Calculated properties

r²SCAN gives Zr3Ni2In3 (P-62m, hexagonal) a volume per atom of 19 Å³/atom.
r2SCAN+rVV10 gives RbUI4 (C2/m, monoclinic) a volume per atom of 48 Å³/atom.